| crystal | symmetry | system | method | remark | result |
|---|---|---|---|---|---|
| In5GaAl2As8 | Pm | neutral Al vacancy (site 1 of 2), 32-atom cell, from the pure elements | LDA | doubtful: it includes the strain energy of another functional's geometry | formation energy 3.9 eV |
| BaBi3 | C2/m | - | r2SCAN | - | density 8.284 g/cm³; mean distance to the nearest neighbour 3.176 Å; lattice constant a 11.24 Å; lattice constant b 8.744 Å; lattice constant c 6.749 Å; β of the conventional cell 112.5 ° |
| Sc2AlN | P6_3/mmc | - | HSE06 | - | bulk modulus 116 GPa |
| Mg14GaSn | P4/mmm | neutral gallium-on-magnesium antisite defect (Ga_Mg) (site 4 of 5), 32-site supercell | PBEsol | - | density of states within about 0.4 eV of the Fermi level 0.423 states/eV per atom |